crystal & functional & remark & binding energy [meV/Å²] & spacing [Å] & interface dipole [eV] \\
\hline
ZrS2 on WSeTe & r2SCAN+rVV10 & unreliable, as it has next to no gap & 16.53 & 3.567 & 0.603 \\